Calculated properties

Cu2STe in P-4m2
functional: HSE06 hybrid DFT
near-Fermi-level density of states (DOS, window half-width ≈ 0.2 eV): 0.450 states/eV per atom
mean magnitude of the group velocity on the Fermi surface: 6.036 10⁵ m/s
VRH shear modulus G: 15.79 GPa
Young's modulus (Voigt–Reuss–Hill average): 44.09 GPa
c11: 95.96 GPa
c12: 48.71 GPa

B5P3AsSb in R3m, +1.8% shear strain between [1-100] and [0001]
functional: r2SCAN meta-GGA
lowest zone-centre optic mode frequency (negative when imaginary): 93.85 cm⁻¹